Simulation summary

1. Ge(111), with one Br on each top Ge atom, etch step (*Ge)3GeBr + HF(g) → (*Ge)3GeF + HBr(g) (HF replacing Br), 1.25 nm² cell: rev-vdW-DF2//r2SCAN+rVV10 (remark: not checked against measurements) ΔE_ads before reaction (negative if bound) -0.17 eV, reaction energy ΔE = E(separated products) − E(separated reactants) 0.48 eV, reaction energy from the separated reactants to the adsorbed products, before desorption 0.23 eV, energy of the desorbed gaseous product relative to its adsorbed state 0.26 eV
2. Br loss from MoO2Br2* to give MoO2Br* and Br* on the Si-terminated (112) facet of tetragonal-phase MoSi2 already carrying 7.3 H adatoms per nm², 1.24 nm² of surface per periodic cell: rev-vdW-DF2 (remark: this method missed its lab check on clean surfaces' barriers; the saddle has no imaginary mode on a rigid slab; the surface itself rearranges; the layer rearranges into a higher form than its reference, and a lower one may exist) energy of the activated complex relative to the reactant in the gas phase -2.06 eV, ETS(covered) − ETS(clean), both relative to the gas phase 0.87 eV